Calculated properties

When monoclinic LaTaO₄ (lanthanum tantalate) [P2/c] is calculated with DFT-HSE06, the mean interatomic distance between lanthanum and its 8 nearest neighbouring atoms is 2.512 Å.